Calculated properties

## K2Pd2NpS4 (space group C2/m)
r2SCAN results
intraband plasma frequency: 1.69 eV
rms band velocity at the Fermi level: 2.84 ×10⁵ m/s
bulk resistivity × electron mean free path: 49.5 ×10⁻¹⁶ Ω m²
smallest intraband plasma frequency: 0.27 eV
largest intraband plasma frequency: 2.88 eV
ρ0λ along the best axis: 17.1 ×10⁻¹⁶ Ω m²

## MnMoN2 (space group P63/mmc)
r2SCAN results
average spin moment per Mn atom including induced moments: 4.83 μB

## Tl2Pu2Cl7 (space group Cmmm)
r²SCAN+rVV10 results
Pu-site μ_spin magnitude (incl. SOC): 4.96 μB
total spin moment (SOC included): 10.72 μB per formula unit

## VTiY2O6 (space group P21/c)
r²SCAN+U results
average net Bader charge per Y atom: 2.22 e
average net Bader charge per Ti atom: 2.32 e
average net Bader charge per V atom: 1.58 e
average net Bader charge per O atom: -1.39 e

## Rb2HfGe3O9 (space group P63/m)
r2SCAN results
shortest Ge–O bond length: 1.72 angstrom
shortest Hf–O bond length: 2.07 angstrom
shortest Rb–O bond length: 2.94 angstrom

## AmGeP2O8 (space group C2/m)
HSE06 results
theoretical smallest direct band-gap energy Eg,dir: 1.73 eV

## MnHgTl2Cl6 (space group C2/m)
r²SCAN+U+rVV10 results
m*_DOS (electrons): 0.61 mₑ
effective density of states in the conduction band at 300 K: 1.2e+19 cm⁻³
CB1–CB2 separation within the CBM spin channel: 0.81 eV
effective mass of holes: 0.73 mₑ
hole DOS effective mass: 1.6 mₑ
Nv at 300 K: 5.2e+19 cm⁻³

## manganese(II) chromate (MnCrO4) (space group Cmcm)
HSE06 results
theoretical smallest direct band-gap energy Eg,dir: 1.41 eV

## half-Heusler SnPtU, 119Sn nuclear gamma resonance (NGR) spectrum
r2SCAN results
δIS (Sn, rel. to CaSnO3 or SnO2): 1.78 mm/s
Sn quadrupole splitting: 0.00 mm/s
EFG Vzz (Sn): -0.041 ×10²¹ V/m²
ηQ(Sn): 0.00

## PmPr2Rb3O6 (space group C2/m)
HSE06 results
remark: 4f levels left out
theoretical smallest direct band-gap energy Eg,dir: 4.86 eV

## Hg3Se2S (space group Cmc21)
r²SCAN+rVV10 results
elastic constant C44: 10.5 GPa
elastic constant C55: 10.5 GPa
elastic constant C66: 11.2 GPa

## dihydropentaborane (B5H11) (space group P21/c)
r²SCAN + spin-orbit coupling results
spin splitting ΔEVB: 0.00 meV
coefficient α of the SOC-induced valence-band spin splitting: 0.00 eV Å
spin splitting ΔCB: 0.00 meV
spin-splitting strength α in the conduction band: 0.00 eV Å

## Co6MgSbAs3 (space group P-6m2)
r2SCAN results
abs(CQ) for Sb: 44.3 MHz
highest NQR transition frequency for Sb: 13.3 MHz
EFG Vzz (As): -9.70 ×10²¹ V/m²
ηQ(As): 0.23
abs(CQ) for As: 72.9 MHz
highest NQR transition frequency for As: 36.8 MHz

## Bi2Ti8Te (space group C2/m)
r2SCAN results
mean atomic volume: 18.8 Å3/atom

## UCaCsBr6 (space group P-31c)
r²SCAN+U results
U-site μ_spin magnitude (incl. SOC): 2.68 μB
total spin moment (SOC included): 2.90 μB per formula unit

## Mn2TeS6 (space group C2/m)
r²SCAN+rVV10 results
G: 19.9 GPa
E-modulus: 50.2 GPa
Poisson's ratio: 0.26
ρ: 3.84 g/cm3
bulk modulus of elasticity: 27.5 GPa
universal elastic anisotropy index: 7.2

## FePbCs2Br6 (space group Immm)
HSE06 results
largest sphere-integrated Fe moment magnitude: 3.62 μB

## MnPdAs6 (space group C2/m)
r2SCAN results
4p orbital population per As atom (occupied states): 3.4
centroid of the occupied As 4p PDOS (EF = 0): -3.91 eV

## GaAg2PdSc4 (space group R-3m)
r2SCAN results
EFG Vzz (Ga): -1.05 ×10²¹ V/m²
ηQ(Ga): 0.00
abs(CQ) for Ga: 4.32 MHz
highest NQR transition frequency for Ga: 2.16 MHz

## PuH2S3O12 (space group P-1)
r²SCAN+U results
theoretical smallest direct band-gap energy Eg,dir: 1.37 eV
theoretical band gap in the presence of spin-orbit coupling: 1.48 eV

## Pd2SrP (space group Pnma)
r2SCAN results
density of states at the Fermi level: 0.44 per eV per atom

## Fe4ZrYSi4 (space group P4/mmm)
r2SCAN results
net magnetization: 0.79 T
electron spin polarisation at εF: -26 %

## C4H8N10O6 (space group P-1)
r²SCAN+rVV10 results
energy separation ΔE to the next valence band: 0.03 eV

## CrNbTa4 (space group P4/mmm)
r2SCAN results
shortest Ta–Cr bond length: 2.72 angstrom
shortest Ta–Nb bond length: 2.83 angstrom

## GaTi6Sb2 (space group P-62m)
r2SCAN results
mean atomic volume: 18.1 Å3/atom

## Eu3B2O6 (space group C2/c)
r2SCAN results
2p orbital population per O atom (occupied states): 4.8
centre of gravity of the occupied O 2p states with respect to the top of the valence band: -6.57 eV

## InZrRh2 (space group Fm-3m)
r2SCAN results
mean atomic volume: 16.9 Å3/atom

## LiAtO3 (space group P63)
r2SCAN results
enthalpy of formation: -0.99 eV/atom

## CeHCl2 (space group P63/mmc)
r²SCAN+rVV10 results
mn* parallel to the (001) plane: 18 mₑ

## ordered MgSe0.8S0.2 (space group Immm)
r²SCAN + spin-orbit coupling results
r2SCAN+SOC band gap: 2.45 eV

## Al2Au2Dy (space group P4/nmm)
r2SCAN results
enthalpy of formation: -0.78 eV/atom

## RbErSeO3Cl2 (space group P21/c)
r2SCAN results
remark: 4f levels left out
band gap pressure coefficient: -50.0 meV/GPa
theoretical band gap volume deformation potential: 1.22 eV
theoretical volume deformation potential of the minimum direct band gap: 1.09 eV
bulk modulus of elasticity: 24.3 GPa